According to DFT-PBEsol, a neutral B interstitial (B_i) in hexagonal Co6BSi2 in No. 189 (27-atom cell) has a DOS near EF (about ±0.4 eV) of 1.034 states/eV per atom, an electron spin polarization in an energy window around EF of -29.98 %, a net magnetic moment of the simulation cell (spin only) of 9.555 μ_B and a max. atomic spin moment ms of 0.881 μ_B. At the DFT-PBEsol level, substitutional Hg on the Zn site (Hg_Zn) (12-fold site) in tetragonal BaZn6Si2 in No. 123 (1 in 24) (remark: doubtful) shows a DOS near EF (about ±0.4 eV) of 0.270 states/eV per atom.